Simulation summary

At the r2SCAN level, a Si dangling bond (backed by three Si, a centre of the Pb family) near the interface of SiO2/Si0.75Ge0.25(110) strained to Si (0.7 Å into the Si0.75Ge0.25 from interface 2, total charge -1, reaction: Si-H + H in a bond of the channel → bare Si + H2) (remark: one path at one site in one model; the bonds that change differ from those named; a lower spin state wasn't relaxed; the same calculation in HSE06 missed its lab check) shows an energy of the transition state relative to the neutral dangling bond alone, H2 in the gas and an electron at the conduction edge of Si0.75Ge0.25 of 1.70 eV.